Computed values

According to DFT-r2SCAN, a vacancy of O next to interstitial H in β-Ga2O3 (space group C2/m) (remark: the atom fills the vacancy) has a transition level above valence band (+3/+1) of 1.29 eV.
At the DFT-HSE06 level, a (010)-oriented orthorhombic GeO2 surface (space group No. 33) (terminated by O over Ge, O and O, from the bulk band edges) shows an ionization energy of 10.7 eV.
At the DFT-r2SCAN level, a (10-10)-oriented trigonal La2NiPd3Ga2 surface (space group No. 156) (terminated by half a plane of Ga over LaNiPd) shows a work function of 3.8 eV.
According to r2SCAN+rVV10 with HSE06 band edges, Mg substituting for Ga (Mg_Ga) in orthorhombic InGaS3 (space group No. 36) (remark: further charges may be stable) has a transition level above valence band (+3/+1) of 0.36 eV, a transition level below conduction band (+3/+1) of 2.41 eV, a transition level above valence band (+1/0) of 0.51 eV, a transition level below conduction band (+1/0) of 2.26 eV, a transition level above valence band (0/-1) of 0.61 eV and a transition level below conduction band (0/-1) of 2.16 eV.
According to DFT-r2SCAN, a (14-50)-oriented rhombohedral La3RhO6 surface (space group No. 148) (terminated by LaO2 over LaRhO2) has a filled surface states above valence top of 0.10 eV, an empty surface states below conduction bottom of 1.37 eV and a tensile surface stress averaged over directions of 0.6 N/m.
According to r2SCAN with HSE06 band edges, Li substituting for Zn (Li_Zn) in rhombohedral ZnAlAsS (space group No. 160) (remark: further charges may be stable) has a transition level above valence band (0/-1) of 0.35 eV and a transition level below conduction band (0/-1) of 1.92 eV.
At the DFT-r2SCAN level, orthorhombic Mg3MoN3 (space group No. 63) shows a nearest neighbours (Mo–N) of 1.92 Å and a nearest neighbours (Mg–N) of 2.14 Å.
At the DFT-r2SCAN level, a dilute Al solute in Pt2ZrGa (space group Cmcm) (remark: it replaces Ga; with a chemical potential of -0.72 eV for the replaced atom) shows a heat of solution from its element of -1.18 eV.
According to DFT-r2SCAN, a (001)-oriented orthorhombic SrPdIn2 surface (space group No. 63) (terminated by SrPd over In) has a work function of 2.7 eV.
According to DFT-r2SCAN, a (21-30)-oriented hexagonal ZnO surface (space group No. 186) (terminated by ZnO over Zn2O2) has an outer atoms move out from slab middle (Zn) of -0.30 Å and an outer atoms move out from slab middle (O) of 0.02 Å.
At the DFT-r2SCAN level, a (100)-oriented orthorhombic La2PtCu surface (space group No. 26) (terminated by LaPt over LaCu) shows a work function of 2.9 eV.
At the r2SCAN with HSE06 band edges level, Li substituting for Zn (Li_Zn) in Ca3Zn3Te2O12 garnet (remark: further charges may be stable) shows an emission width at 300 K (electron capture at charge 0) of 0.68 eV.
At the r2SCAN with HSE06 band edges level, Mg substituting for Cu (Mg_Cu) in monoclinic CuZnGaSe3 (space group No. 8) (growth conditions most conducive to defect formation) shows a formation energy with Fermi level in mid gap of 0.39 eV.
At the DFT-r2SCAN level, a (101)-oriented tetragonal BaAg2Sn2 surface (space group No. 139) (terminated by half a plane of Ba over Ag) shows a work function of 2.7 eV.
According to DFT-r2SCAN, a (11-23)-oriented rhombohedral Ca2Zr7O16 surface (space group No. 148) (terminated by 5 O over 3 O) has a filled surface states above valence top of 0.13 eV and a tensile surface stress averaged over directions of 3.0 N/m.
According to r2SCAN with HSE06 band edges, N on O's site in monoclinic ZrO2 (space group P21/c) (site 4e at 0.43 0.17 0.66, in the growth that favours it most) (remark: further charges may be stable) has a formation energy with Fermi level in mid gap of 1.68 eV.